Computed values

Formula & Symmetry & Case & Functional & Remark & Density of states within about 0.2 eV of the Fermi level [states/eV per atom] \\
\hline
Ti5Al & Cmmm & -1.6% biaxial strain in the (001) plane & DFT-PBEsol & doubtful: the average over energy may be far from the value at the Fermi level itself, and can even change the other way & 1.269 \\
GaCu$_{2}$Sc$_{2}$ & P4/mbm, tetragonal & - & DFT (r2SCAN) & doubtful: the k-mesh, or the interpolation on it, may be too coarse & 0.674 \\